Formula & Space group & Method & Remark & Net moment [μB per atom] \\
\hline
calcite-type iron borate & R-3c, rhombohedral & DFT-PBE & in its own antiferromagnetic order & 0.00 \\